Ti substituting for Sc at the coincidence interface of Al3Sc(111) with two sheets of graphene, one solute atom in 0.87 nm², cells matched 3:16 at the surfaces, in-plane twist 30°, graphene strains 1.8% and 1.8% by rev-vdW-DF2 (remark: not checked against measurements; an idealized interface, with no sites tried inside the graphene) → energy change on moving the solute from a substitutional site in bulk Al3Sc to the most stable segregation site -0.24 eV